Task: estimate the PBEsol result for Se diffusion within the Σ5 symmetric tilt grain boundary with (210) boundary plane and [001] tilt axis in fcc Ag (remark: the same calculation in r2SCAN missed its lab check; may depend on the cell's width).
Answer: change in diffusion activation energy from bulk to boundary (direction of lowest activation energy) -0.61 eV and activation energy in the easiest direction minus the bulk value, plus the segregation energy -1.08 eV